La3Ag2NiSn3 (space group P-62m) by MACE-MPA-0 (machine-learned potential) -> bulk modulus 62 GPa